{"formula": "gas-phase ion-pair formation e⁻ + GeMeBr → GeMe⁺ + Br⁻ + e⁻", "xc": "r2SCAN-D4//ωB97X-D3(BJ)", "remark": "not checked against measurements", "thermochemical threshold at 0 K [eV]": 7.44}
{"formula": "gas-phase dissociative ionization e⁻ + ZrCl4(SMe2) → ZrCl4 + Me2S⁺ + 2 e⁻", "xc": "PBE0-D3(BJ)//ωB97X-D3(BJ)", "remark": "not checked against measurements", "thermochemical threshold at 0 K [eV]": 9.24}
{"formula": "the gas-phase ion-pair formation e⁻ + Si(CH2Ph)F3 → SiF3⁻ + CH2Ph⁺ + e⁻", "xc": "PBE0-D3(BJ)//ωB97X-D3(BJ)", "remark": "not checked against measurements", "thermochemical threshold at 0 K [eV]": 8.57}
{"formula": "pseudomorphic Ti on Mg(0001)", "case": "1 monolayer", "xc": "r2SCAN+rVV10", "work function [eV]": 4.34, "closest film–substrate contact to Mg, first film layer [Å]": 3.01, "magnitude of the Hirshfeld spin population N↑ − N↓ per atom in the top layer [μB]": 2.42, "top-layer d-band center, εd − EF [eV]": 1.17}
{"formula": "one As atom filling a single Mo vacancy 4.1 Å beneath the Si-terminated (110) facet of Mo3Si", "xc": "rev-vdW-DF2", "vertical position of As above the clean surface's outermost atoms [Å]": -4.08, "displacement Δr of As from its nominal lattice site [Å]": 0.39, "nearest-neighbor As–Mo distance [Å]": 2.41, "nearest-neighbor As–Si distance [Å]": 2.56, "net charge on arsenic (Bader partitioning) [e]": -0.46, "maximum host-atom displacement [Å]": 0.20}
{"formula": "InP (space group F-43m) doped with Si to 1.2×10²¹ cm⁻³ (6.25% substitution of In)", "case": "non-SOC calculation, ordered array of charge-neutral dopants, undoped r2SCAN+rVV10 cell parameters", "xc": "LAK on r2SCAN geometries", "remark": "not checked against measurements; the sampled k-points may miss some valleys", "electron Fermi energy referenced to the conduction band edge [eV]": 0.810}
{"formula": "CoI2", "sg": "No. 12", "xc": "rev-vdW-DF2", "remark": "open d shells are described poorly without a U", "minimum Co-I distance [Å]": 2.653}
{"formula": "clean Mo(110) surface", "case": "reaction BuSH → SBu* + H* (by S-H scission; BuSH = butanethiol), surface cell area 1.12 nm²", "xc": "r2SCAN+rVV10", "remark": "this method missed its lab check on barriers", "activation energy from the adsorbed state [eV]": 0.15, "ETS − E(separated reactants) [eV]": -1.91}
{"formula": "(Mg, Ta) co-doped BaTiO3 perovskite (1 Mg and 2 Ta on Ti sites per 8 f.u.)", "case": "minimum-energy configuration among those sampled, fully optimized, Cm symmetry, a ≤ b ≤ c in pseudocubic notation", "xc": "r2SCAN+rVV10", "remark": "not checked against measurements; includes local shifts around the defects", "average polar displacement of Ti along a [Å]": 0.060, "mean polar displacement Δ_Ti along b [Å]": 0.102, "avg. Ti polar shift ∥ c [Å]": 0.102}
{"formula": "amorphous indium zinc oxide with an atomic In:Zn ratio of 5:1", "case": "O atom (bonded to 3 In; 3.21 Å from the defect) at an O vacancy holding one H (charge +1; as H on metal; the missing O was bonded to 4 In; nearest metals In at 2.2 Å, In at 2.3 Å, In at 2.5 Å, In at 2.7 Å and Zn at 2.9 Å)", "xc": "r²SCAN", "remark": "such values missed their lab check; a learned potential made the glass", "C_Q(¹⁷O) [MHz]": 4.78, "electric field gradient asymmetry parameter": 0.41}
{"formula": "am-HfO2 with 6.7 F per nm² of surface", "case": "reaction Hf* + 4 F* + 4 H2(g) → Hf vacancy + HfH4(g) + 4 HF(g) at a top Hf atom (originally bonded to 5 F and 1 O), 1.19 nm² supercell", "xc": "HSE06-D3(BJ)//r2SCAN+rVV10", "remark": "r2SCAN+rVV10 missed its lab check on which materials etch; one patch of a glass that a learned potential made; the surface is metastable, as it has a lower form", "overall energy of reaction per atom etched [eV]": 12.79}
{"formula": "Ru2Al3", "sg": "No. 139", "case": "aluminum vacancy", "xc": "r²SCAN", "remark": "this method missed its lab check on diffusion in compounds; uses lower magnetic states in which it wasn't relaxed", "effective energy of formation of the defect at 300 °C, stoichiometric crystal [eV]": 2.34}
{"formula": "dissociative electron capture by gaseous ZnClI to give ZnI⁻ and atomic chlorine", "xc": "B2GP-PLYP-D3(BJ)//ωB97X-D3(BJ)", "remark": "not checked against measurements", "thermochemical threshold at 0 K [eV]": 1.97}
{"formula": "molybdenite (MoS2)", "sg": "No. 194", "case": "potassium interstitial defect", "xc": "r2SCAN+rVV10 with HSE06 band edges + a hydrogenic model with r2SCAN's band mass", "remark": "a lower state may be missing", "trap level Et − Ev (+/0) [eV]": 1.39, "trap depth Ec − Et (+/0) [eV]": 0.09}
{"formula": "bare Co(0001)", "case": "Cl atom (bonded to 3 Co of the surface) of the adsorbed product of the step MoOCl4 → MoOCl3* + Cl*, coverage 1.19 per nm²", "xc": "r2SCAN ΔSCF on r2SCAN+rVV10 geometries", "remark": "its lab check passed, but had no case like this; the product may have lower forms", "Cl 2p3/2 core-level binding energy relative to EF (calibrated against one experimental peak) [eV]": 198.59}
{"formula": "Cu", "sg": "No. 225", "case": "substitutional-interstitial Zn-O pair (Zn on the Cu site), 4.03 Å pair in a 108-site cell, 1 host atom common to both first shells, O–Cu coordination number 6", "xc": "PBEsol on rescaled r2SCAN geometries", "remark": "not checked against measurements", "E_bind (> 0 attractive, < 0 repulsive) [eV]": 0.007}